compound & symmetry & case & functional & remark & net spin magnetic moment per cell [Bohr magnetons] & highest spin moment of any atom [Bohr magnetons] \\
\hline
GeSi3O8 & C2/m & N substituting for O (site 2 of 3), 4.17% N & DFT (PBE) & - & 1 & 0.571 \\
W$_{3}$MoSe$_{8}$ & #44 & vanadium atom occupying a W lattice site (site 2 of 2), 1 out of 6 & rVV10 & doubtful: the moment doesn't fit the electron count, so bands are partly filled on this k-mesh & 0.653 & 0.311 \\
Sn3Si3N8 & Pm & Bi substituting for Si (site 2 of 3), 1 in 6 & WC & doubtful & 0.500 & 0.112 \\
corundum-type chromia & - & P atom occupying an O lattice site (PO), 1 out of 24 & DFT (PBEsol) & - & 1 & 2.184 \\